DFT results

1. amorphous indium-zinc oxide (1:2 In:Zn), O atom (bonded to 1 In and 3 Zn; 2.74 Å from the defect) at interstitial H (charge -1; as H on metal; nearest metals Zn at 1.6 Å, In at 1.8 Å, Zn at 2.4 Å, Zn at 2.9 Å and Zn at 3.1 Å): DFT-r2SCAN (remark: not checked against measurements; a learned potential made the glass; usually not the lowest form at this charge; without the cell's charged background, about 0.2 eV higher per unit of positive charge; with the core hole its sign may differ) initial-state contribution to the O 1s binding energy shift from the average over O atoms in the defect-free film -0.21 eV, initial-state ΔBE(O 1s) vs. the same atom without the defect -0.14 eV
2. amorphous gallium-zinc oxide (1:2 Ga:Zn), O atom (bonded to 1 Ga and 3 Zn; 2.68 Å from the defect) at an O vacancy holding one H (charge +1; as H on metal; the missing O was bonded to 3 Ga; nearest metals Ga at 1.8 Å, Ga at 1.9 Å, Ga at 2.5 Å, Zn at 3.4 Å and Zn at 3.6 Å): DFT-r2SCAN (remark: not checked against measurements; a learned potential made the glass; includes a lasting rearrangement of the glass; without the cell's charged background, about 0.2 eV higher per unit of positive charge; with the core hole its sign may differ) initial-state contribution to the O 1s binding energy shift from the average over O atoms in the defect-free film 0.52 eV, initial-state ΔBE(O 1s) vs. the same atom without the defect -0.12 eV
3. amorphous indium-zinc oxide (1:3 In:Zn), O atom (bonded to 3 In and 1 Zn; 3.76 Å from the defect) at an O vacancy holding one H (charge -1; as H on metal; the missing O was bonded to 1 In and 3 Zn; nearest metals Zn at 1.3 Å, In at 2.0 Å, Zn at 2.1 Å, Zn at 2.3 Å and Zn at 3.1 Å): DFT-r2SCAN (remark: not checked against measurements; a learned potential made the glass; it may ionize in a larger cell; metals trap two of the electrons, and in HSE06 such forms are almost never as stable as charge +1; without the cell's charged background, about 0.2 eV higher per unit of positive charge; with the core hole its sign may differ) initial-state contribution to the O 1s binding energy shift from the average over O atoms in the defect-free film -0.10 eV, initial-state ΔBE(O 1s) vs. the same atom without the defect -0.18 eV
4. amorphous In-Ga-Zn oxide (In:Ga:Zn = 1:3:6), O atom (bonded to 1 Ga and 3 Zn; 3.19 Å from the defect) at an O vacancy (charge +2; the missing O was bonded to 1 Ga and 2 Zn; nearest metals Zn at 1.8 Å, Ga at 2.4 Å, Zn at 2.5 Å, Zn at 2.7 Å and Ga at 2.8 Å): DFT-r2SCAN (remark: not checked against measurements; a learned potential made the glass; includes a lasting rearrangement of the glass; without the cell's charged background, about 0.2 eV higher per unit of positive charge; with the core hole its sign may differ) initial-state contribution to the O 1s binding energy shift from the average over O atoms in the defect-free film 0.34 eV, initial-state ΔBE(O 1s) vs. the same atom without the defect 0.05 eV
5. amorphous indium gallium zinc oxide with an atomic ratio of In:Ga:Zn = 1:3:2, O atom (bonded to 2 In and 2 Zn; 2.59 Å from the defect) at interstitial H (charge -1; as a hydroxyl; nearest metals Zn at 2.4 Å, Ga at 2.4 Å, In at 2.7 Å, Zn at 2.8 Å and Zn at 2.8 Å): DFT-r2SCAN (remark: not checked against measurements; a learned potential made the glass; metals trap two of the electrons, and in HSE06 such forms are almost never as stable as charge +1; without the cell's charged background, about 0.2 eV higher per unit of positive charge; with the core hole its sign may differ) initial-state contribution to the O 1s binding energy shift from the average over O atoms in the defect-free film -0.09 eV, initial-state ΔBE(O 1s) vs. the same atom without the defect 0.10 eV
6. amorphous indium-zinc oxide (2:1 In:Zn), O atom (bonded to 3 In and 1 Zn; 3.38 Å from the defect) at an O vacancy (charge +2; the missing O was bonded to 4 In and 1 Zn; nearest metals In at 2.3 Å, In at 2.3 Å, Zn at 2.4 Å, In at 2.4 Å and In at 2.5 Å): DFT-r2SCAN (remark: not checked against measurements; a learned potential made the glass; without the cell's charged background, about 0.2 eV higher per unit of positive charge; with the core hole its sign may differ) initial-state contribution to the O 1s binding energy shift from the average over O atoms in the defect-free film 0.17 eV, initial-state ΔBE(O 1s) vs. the same atom without the defect -0.17 eV
7. amorphous gallium-zinc oxide (2:1 Ga:Zn), O atom (bonded to 2 Ga and 1 Zn; 2.91 Å from the defect) at an O vacancy (charge +2; the missing O was bonded to 3 Ga; nearest metals Ga at 1.7 Å, Ga at 1.9 Å, Ga at 2.5 Å, Ga at 3.3 Å and Zn at 3.3 Å): DFT-r2SCAN (remark: not checked against measurements; a learned potential made the glass; includes a lasting rearrangement of the glass; without the cell's charged background, about 0.2 eV higher per unit of positive charge; with the core hole its sign may differ) initial-state contribution to the O 1s binding energy shift from the average over O atoms in the defect-free film -0.06 eV, initial-state ΔBE(O 1s) vs. the same atom without the defect 0.15 eV
8. amorphous indium gallium zinc oxide with an atomic ratio of In:Ga:Zn = 2:1:3, O atom (bonded to 2 In and 1 Zn; 2.92 Å from the defect) at interstitial H (charge -1; as a hydroxyl; nearest metals Zn at 2.6 Å, Zn at 2.6 Å, In at 2.6 Å, In at 2.8 Å and In at 2.8 Å): DFT-r2SCAN (remark: not checked against measurements; a learned potential made the glass; it may ionize in a larger cell; metals trap two of the electrons, and in HSE06 such forms are almost never as stable as charge +1; includes a lasting rearrangement of the glass; without the cell's charged background, about 0.2 eV higher per unit of positive charge; with the core hole its sign may differ) initial-state contribution to the O 1s binding energy shift from the average over O atoms in the defect-free film -0.39 eV, initial-state ΔBE(O 1s) vs. the same atom without the defect -0.03 eV
9. amorphous gallium-zinc oxide (1:1 Ga:Zn), O atom (neighbours Ga at 1.89 Å (which has 5 O), Ga at 1.91 Å (5 O), Zn at 2.09 Å (4 O), Zn at 2.32 Å (5 O); 3.71 Å from the defect) at an O vacancy (charge +2; the missing O was bonded to 1 Ga and 3 Zn; nearest metals Ga at 2.1 Å, Zn at 2.7 Å, Zn at 2.8 Å, Zn at 2.9 Å and Ga at 3.2 Å): DFT-r2SCAN (remark: not checked against measurements; a learned potential made the glass; includes a lasting rearrangement of the glass; without the cell's charged background, about 0.2 eV higher per unit of positive charge; with the core hole its sign may differ) initial-state contribution to the O 1s binding energy shift from the average over O atoms in the defect-free film 0.11 eV, initial-state ΔBE(O 1s) vs. the same atom without the defect 0.59 eV
10. amorphous Ga2O3, O atom (bonded to 3 Ga; to 4 Ga without the defect; 2.32 Å from the defect) at an O vacancy (charge 0; the missing O was bonded to 3 Ga; nearest metals Ga at 1.7 Å, Ga at 1.7 Å, Ga at 2.1 Å, Ga at 3.1 Å and Ga at 3.2 Å): DFT-r2SCAN (remark: not checked against measurements; a learned potential made the glass; with the core hole its sign may differ) initial-state contribution to the O 1s binding energy shift from the average over O atoms in the defect-free film -0.55 eV, initial-state ΔBE(O 1s) vs. the same atom without the defect -0.19 eV
11. amorphous indium gallium zinc oxide with an atomic ratio of In:Ga:Zn = 2:1:2, O atom (bonded to 1 In and 3 Zn; 3.65 Å from the defect) at interstitial H (charge +1; as a hydroxyl; nearest metals Zn at 2.5 Å, Ga at 2.5 Å, Zn at 2.5 Å, In at 2.7 Å and In at 2.7 Å): DFT-r2SCAN (remark: not checked against measurements; a learned potential made the glass; includes a lasting rearrangement of the glass; without the cell's charged background, about 0.2 eV higher per unit of positive charge; with the core hole its sign may differ) initial-state contribution to the O 1s binding energy shift from the average over O atoms in the defect-free film 0.18 eV, initial-state ΔBE(O 1s) vs. the same atom without the defect 0.13 eV
12. amorphous indium gallium zinc oxide with an atomic ratio of In:Ga:Zn = 3:1:1, O atom (bonded to 2 In and 1 Zn; 3.80 Å from the defect) at an O vacancy (charge 0; the missing O was bonded to 3 In and 1 Zn; nearest metals In at 1.8 Å, In at 2.1 Å, Zn at 2.4 Å, In at 2.4 Å and Ga at 2.9 Å): DFT-r2SCAN (remark: not checked against measurements; a learned potential made the glass; with the core hole its sign may differ) initial-state contribution to the O 1s binding energy shift from the average over O atoms in the defect-free film 0.11 eV, initial-state ΔBE(O 1s) vs. the same atom without the defect 0.06 eV
13. amorphous indium gallium zinc oxide with an atomic ratio of In:Ga:Zn = 5:1:6, O atom (bonded to 1 In and 3 Zn; 3.60 Å from the defect) at an O vacancy holding two H (charge 0; as one H on metal and a hydroxyl; the missing O was bonded to 2 In and 1 Ga; nearest metals Ga at 1.9 Å, In at 2.3 Å, In at 2.5 Å, Zn at 3.2 Å and Zn at 3.8 Å): DFT-r2SCAN (remark: not checked against measurements; a learned potential made the glass; it may ionize in a larger cell; with the core hole its sign may differ) initial-state contribution to the O 1s binding energy shift from the average over O atoms in the defect-free film 0.34 eV, initial-state ΔBE(O 1s) vs. the same atom without the defect 0.14 eV
14. amorphous indium-gallium oxide (1:5 In:Ga), O atom (bonded to 3 Ga; 3.09 Å from the defect) at an O vacancy with two H 4.0 and 5.8 Å away (charge +2; as one H on metal and a hydroxyl; the missing O was bonded to 3 Ga; the metals nearest to the vacant site are Ga at 2.1 Å, Ga at 2.2 Å, Ga at 2.6 Å, Ga at 2.8 Å and Ga at 3.0 Å): DFT-r2SCAN (remark: not checked against measurements; a learned potential made the glass; includes a lasting rearrangement of the glass; without the cell's charged background, about 0.2 eV higher per unit of positive charge; with the core hole its sign may differ) initial-state contribution to the O 1s binding energy shift from the average over O atoms in the defect-free film -0.20 eV, initial-state ΔBE(O 1s) vs. the same atom without the defect -0.24 eV
15. amorphous indium-zinc oxide (5:1 In:Zn), O atom (of a hydroxyl; neighbours In at 2.17 Å (which has 5 O), In at 2.25 Å (6 O), In at 2.28 Å (6 O); H at 0.995 Å; 0.99 Å from the defect) at interstitial H (charge -1; as a hydroxyl; nearest metals In at 2.6 Å, In at 2.6 Å, In at 2.7 Å, Zn at 2.9 Å and In at 2.9 Å): DFT-r2SCAN (remark: not checked against measurements; a learned potential made the glass; it may ionize in a larger cell; metals trap two of the electrons, and in HSE06 such forms are almost never as stable as charge +1; includes a lasting rearrangement of the glass; without the cell's charged background, about 0.2 eV higher per unit of positive charge; with the core hole its sign may differ) initial-state contribution to the O 1s binding energy shift from the average over O atoms in the defect-free film 0.93 eV, initial-state ΔBE(O 1s) vs. the same atom without the defect 0.94 eV
16. amorphous In-Zn oxide (In:Zn = 1:1), O atom (bonded to 2 In and 2 Zn; 3.53 Å from the defect) at an O vacancy (charge +2; the missing O was bonded to 1 In and 2 Zn; nearest metals Zn at 2.0 Å, In at 2.1 Å, Zn at 2.4 Å, Zn at 3.4 Å and Zn at 3.4 Å): DFT-r2SCAN (remark: not checked against measurements; a learned potential made the glass; includes a lasting rearrangement of the glass; without the cell's charged background, about 0.2 eV higher per unit of positive charge; with the core hole its sign may differ) initial-state contribution to the O 1s binding energy shift from the average over O atoms in the defect-free film 0.29 eV, initial-state ΔBE(O 1s) vs. the same atom without the defect 0.24 eV
17. amorphous gallium-zinc oxide (5:1 Ga:Zn), O atom (bonded to 2 Ga and 1 Zn; 2.31 Å from the defect) at interstitial H (charge -1; as a hydroxyl; nearest metals Ga at 2.3 Å, Ga at 2.3 Å, Zn at 3.0 Å, Ga at 3.0 Å and Ga at 3.1 Å): DFT-r2SCAN (remark: not checked against measurements; a learned potential made the glass; the structure isn't a minimum in HSE06; metals trap two of the electrons; without the cell's charged background, about 0.2 eV higher per unit of positive charge; with the core hole its sign may differ) initial-state contribution to the O 1s binding energy shift from the average over O atoms in the defect-free film -0.77 eV, initial-state ΔBE(O 1s) vs. the same atom without the defect -0.54 eV
18. amorphous In-Ga-Zn oxide (In:Ga:Zn = 4:1:1), O atom (bonded to 2 In and 1 Zn; to 3 In and 1 Zn without the defect; 2.99 Å from the defect) at an O vacancy (charge +2; the missing O was bonded to 2 In and 1 Zn; nearest metals Zn at 1.9 Å, In at 1.9 Å, In at 2.3 Å, In at 3.1 Å and In at 3.2 Å): DFT-r2SCAN (remark: not checked against measurements; a learned potential made the glass; without the cell's charged background, about 0.2 eV higher per unit of positive charge; with the core hole its sign may differ) initial-state contribution to the O 1s binding energy shift from the average over O atoms in the defect-free film 0.04 eV, initial-state ΔBE(O 1s) vs. the same atom without the defect 0.12 eV
19. a-InGaZnO4 at a low density of 5.53 g/cm³, interstitial H (charge +1): DFT-r2SCAN (remark: not checked against measurements; a learned potential made the glass; without the cell's charged background, about 0.2 eV higher per unit of positive charge; with the core hole its sign may differ; some sites aren't minima in HSE06; some sites include a lasting rearrangement of the glass) ΔBE(O 1s) (initial state, with defect minus without for the same atoms, mean over non-OH O at r ≤ 4 Å from the defect, 37-site average) 0.10 eV, initial-state chemical shift of the O 1s binding energy (average for O up to 4 Å from the defect, OH groups excluded, relative to their own defect-free values, lower end of the range over 37 sites) -0.15 eV, maximum over 37 defect sites of the mean initial-state O 1s core-level binding-energy shift of non-hydroxyl O atoms within 4 Å of the defect, relative to the same atoms without the defect 0.35 eV
20. amorphous indium-gallium oxide (2:1 In:Ga), O atom (bonded to 1 In and 2 Ga; to 2 In and 1 Ga without the defect; 3.50 Å from the defect) at interstitial H (charge -1; as a hydroxyl; nearest metals In at 2.6 Å, In at 2.6 Å, Ga at 2.8 Å, Ga at 2.9 Å and In at 2.9 Å): DFT-r2SCAN (remark: not checked against measurements; a learned potential made the glass; it may ionize in a larger cell; metals trap two of the electrons, and in HSE06 such forms are almost never as stable as charge +1; includes a lasting rearrangement of the glass; without the cell's charged background, about 0.2 eV higher per unit of positive charge; with the core hole its sign may differ) initial-state contribution to the O 1s binding energy shift from the average over O atoms in the defect-free film -0.89 eV, initial-state ΔBE(O 1s) vs. the same atom without the defect -0.51 eV
21. amorphous indium-gallium oxide (1:2 In:Ga), O atom (bonded to 1 In and 2 Ga; to 2 In and 2 Ga without the defect; 2.47 Å from the defect) at interstitial H (charge +1; as a hydroxyl; nearest metals Ga at 2.5 Å, In at 2.9 Å, In at 2.9 Å, Ga at 3.0 Å and Ga at 3.2 Å): DFT-r2SCAN (remark: not checked against measurements; a learned potential made the glass; the structure isn't a minimum in HSE06; without the cell's charged background, about 0.2 eV higher per unit of positive charge; with the core hole its sign may differ) initial-state contribution to the O 1s binding energy shift from the average over O atoms in the defect-free film -0.89 eV, initial-state ΔBE(O 1s) vs. the same atom without the defect -0.33 eV
22. amorphous indium gallium zinc oxide with an atomic ratio of In:Ga:Zn = 10:1:1, O atom (bonded to 4 In; 3.59 Å from the defect) at an O vacancy (charge +2; the missing O was bonded to 4 In; nearest metals In at 2.1 Å, In at 2.2 Å, In at 2.5 Å, In at 2.6 Å and Zn at 3.4 Å): DFT-r2SCAN (remark: not checked against measurements; a learned potential made the glass; without the cell's charged background, about 0.2 eV higher per unit of positive charge; with the core hole its sign may differ) initial-state contribution to the O 1s binding energy shift from the average over O atoms in the defect-free film 0.25 eV, initial-state ΔBE(O 1s) vs. the same atom without the defect 0.51 eV
23. amorphous indium gallium zinc oxide with an atomic ratio of In:Ga:Zn = 3:2:1, O atom (bonded to 1 In, 1 Ga and 2 Zn; 3.21 Å from the defect) at interstitial H (charge -1; as a hydroxyl; nearest metals Zn at 2.4 Å, Zn at 2.6 Å, Ga at 2.7 Å, In at 2.7 Å and In at 3.0 Å): DFT-r2SCAN (remark: not checked against measurements; a learned potential made the glass; metals trap two of the electrons, and in HSE06 such forms are almost never as stable as charge +1; includes a lasting rearrangement of the glass; without the cell's charged background, about 0.2 eV higher per unit of positive charge; with the core hole its sign may differ) initial-state contribution to the O 1s binding energy shift from the average over O atoms in the defect-free film 0.08 eV, initial-state ΔBE(O 1s) vs. the same atom without the defect -0.46 eV
24. amorphous indium-gallium oxide (3:1 In:Ga), O atom (bonded to 4 In; 2.66 Å from the defect) at an O vacancy holding one H (charge +1; as H on metal; the missing O was bonded to 4 In; nearest metals In at 1.9 Å, In at 2.3 Å, In at 2.6 Å, In at 2.8 Å and In at 3.3 Å): DFT-r2SCAN (remark: not checked against measurements; a learned potential made the glass; without the cell's charged background, about 0.2 eV higher per unit of positive charge; with the core hole its sign may differ) initial-state contribution to the O 1s binding energy shift from the average over O atoms in the defect-free film 0.33 eV, initial-state ΔBE(O 1s) vs. the same atom without the defect 0.09 eV